Simulation summary

Formula & Case & Theory & Remark & C 1s XPS binding energy referred to the vacuum level of the surface before adsorption and calibrated to a single measured peak [eV] \\
\hline
α-cristobalite SiO₂(101) with a surface Si–CH₃ density of 4.9 nm⁻² & C atom (in C4F6; bonded to 2 C and F) of reacted hexafluorobutadiene (turned into C5H3F6 (with CH3 from the slab, on Si)), adsorbate coverage of 0.61 per nm² & r2SCAN ΔSCF on r2SCAN+rVV10 geometries & its lab check passed, but had no case like this; other products may be lower & 292.59 \\